At the DFT (r2SCAN) level, rhombohedral ZnSn(BO3)2 (space group #148) shows a NN B–O separation of 1.38 Å, a NN Sn–O separation of 2.07 Å and a NN Zn–O separation of 2.12 Å.